Task: estimate the rev-vdW-DF2 result for N2 adsorbed on Rh(211) precovered with 9.4 NH per nm² (1.07 nm² cell) (remark: this method missed its lab check on clean surfaces).
Answer: adsorption energy ΔE_ads (exothermic negative) -0.27 eV and change in E_ads with respect to the pristine surface (positive = less strongly bound) 0.56 eV

Task: estimate the HSE06-D3//r2SCAN+rVV10 result for InCl3 on clean monoclinic ZrO2(-111) (coverage 0.75 per nm², intact) (remark: not checked against measurements; counts from the monomer, though the vapour can be largely dimers).
Answer: adsorbate binding energy E_b (more negative = stronger binding) -3.12 eV

Q: What does rev-vdW-DF2 give for MoBr4 adsorbed on the silicon-terminated (112) face of tetragonal MoSi2 already covered with 19.4 molybdenum atoms per square nanometer (1.24 nm² cell) (remark: this method missed its lab check on clean surfaces; a bond is so stretched that an adsorbate may be little more than its pieces; an adsorbed state may be short-lived; it may split as it lands)?
A: The adsorption energy ΔE_ads (exothermic negative) is -8.03 eV.

Q: What does rev-vdW-DF2//r2SCAN+rVV10 give for adsorbed Si2Cl6 on the clean p(2×2)-reconstructed Si0.5Ge0.5(100) surface with buckled dimers (coverage 0.82 per nm², intact) (remark: the same calculation in r2SCAN+rVV10 missed its lab check; one random arrangement of the alloy; at best metastable, as a reacted form is lower in r2SCAN+rVV10)?
A: The adsorbate binding energy E_b (more negative = stronger binding) is -0.68 eV.

Q: What does RPBE//rev-vdW-DF2 give for atomic I on PF3-precovered Ru(0001) (2.9 PF3/nm²) (1.02 nm² cell) (remark: the same calculation in rev-vdW-DF2 missed its lab check on clean surfaces)?
A: The adsorption energy ΔE_ads (exothermic negative) is -2.86 eV and the change in E_ads with respect to the pristine surface (positive = less strongly bound) is 0.11 eV.

Q: What does rev-vdW-DF2 give for H2 adsorbed on the Ir(111) surface precovered with 7.8 × 10^14 CO/cm² (1.03 nm² cell) (remark: this method missed its lab check on clean surfaces)?
A: The adsorption energy ΔE_ads (exothermic negative) is -0.05 eV and the change in E_ads with respect to the pristine surface (positive = less strongly bound) is -0.01 eV.

Q: What does RPBE//rev-vdW-DF2 give for cyclo[C(CH3)CH2CH2CH2CH] in the adsorbed state on the (210) facet of HfSi terminated by silicon (Miller indices for b < c < a) (remark: the same calculation in rev-vdW-DF2 missed its lab check)?
A: The adsorption energy ΔE_ads (exothermic negative) is 0.13 eV and the formation energy ΔE_f with respect to gaseous CH4 and H2 is 6.11 eV.

Q: What does r2SCAN+rVV10 give for SiMe4 adsorbed on bare Al(111) (coverage 0.91 per nm², intact) (remark: this method missed its lab check)?
A: The adsorbate binding energy E_b (more negative = stronger binding) is -0.32 eV.

Q: What does rev-vdW-DF2 give for MoBr4 adsorbed on the Mo(110) surface precovered with 7.1 × 10^14 CH3/cm² (1.12 nm² cell) (remark: this method missed its lab check on clean surfaces)?
A: The adsorption energy ΔE_ads (exothermic negative) is -1.65 eV.

Task: estimate the HSE06-D3//r2SCAN+rVV10 result for SiHMe3 adsorbed on hydroxylated rutile SnO2(110), with 4.7 terminal OH and 4.7 bridging OH per nm² (coverage 0.78 per nm², intact) (remark: not checked against measurements; depends on the slab's thickness; at best metastable, as a reacted form is lower in r2SCAN+rVV10).
Answer: adsorbate binding energy E_b (more negative = stronger binding) -0.48 eV

Q: What does HSE06-D3//r2SCAN+rVV10 give for HNMe2 adsorbed on β-Si3N4(0001) with 6.0 Cl and 6.0 NH per nm² (coverage 0.67 per nm², intact) (remark: not checked against measurements)?
A: The adsorbate binding energy E_b (more negative = stronger binding) is -0.31 eV.

Q: What does RPBE//rev-vdW-DF2 give for SiH4 adsorbed on the (100) face of CoSi terminated by both cobalt and silicon and already bearing 13.7 silicon adatoms per square nanometer (1.17 nm² cell) (remark: the same calculation in rev-vdW-DF2 missed its lab check on clean surfaces)?
A: The adsorption energy ΔE_ads (exothermic negative) is 0.13 eV.

Q: What does r2SCAN+rVV10//rev-vdW-DF2 give for atomic I on Si-terminated Mo3Si(110) with 6.7 I per nm² preadsorbed (1.35 nm² cell) (remark: the same calculation in rev-vdW-DF2 missed its lab check on clean surfaces)?
A: The adsorption energy ΔE_ads (exothermic negative) is -1.48 eV and the change in E_ads with respect to the pristine surface (positive = less strongly bound) is 1.07 eV.

Q: What does RPBE-D3//r2SCAN+rVV10 give for trisilylamine adsorbed on GaN(0001), with OH on three in four of the top Ga atoms and H2O on the rest (coverage 0.95 per nm², intact) (remark: not checked against measurements; the slab has an unscreened polarization field; the surface is metastable, as it has a lower form)?
A: The adsorbate binding energy E_b (more negative = stronger binding) is -0.45 eV.